First-principles data

formula & space group & functional & formation energy per atom [eV per atom] & lab value \\
\hline
SbO$_{2}$ & No. 2 & r2SCAN & -1.42 & Sb2O4 (phase not stated): formation enthalpy = -895 kJ/mol (298 K) \\
FeGa$_{2}$Ti$_{6}$O$_{6}$ & No. 12 & r2SCAN & -2.15 & - \\